DFT results

Formula & Symmetry & System & Functional & Remark & Formation enthalpy [eV] \\
\hline
tetragonal ordered Sn$_{0.3125}$Ge$_{0.6875}$ & P-4m2 & neutral vacancy on the Sn sublattice (site 2 of 3), 32-atom supercell, Sn-rich conditions & AM05 & doubtful: it includes the strain energy of another functional's geometry & 2.32 \\
trigonal Al$_{3}$CrHf$_{3}$Ge$_{2}$ & P31m & neutral interstitial Hf, 27-atom cell, μ$_{i}$ = μ$_{i}$(pure element) & HSE06 hybrid DFT & doubtful: it includes the strain energy of another functional's geometry & 5.01 \\
Mg3La3AuIn2 & P31m & neutral In vacancy, 27-atom cell, from the pure elements & TM & doubtful: it includes the strain energy of another functional's geometry & 1.96 \\
Au4FBr3 & Cmm2 & neutral Au vacancy (next to 1 F), 32-atom cell, from the pure elements & r2SCAN+D4+SOC & doubtful: it includes the strain energy of another functional's geometry & -0.19 \\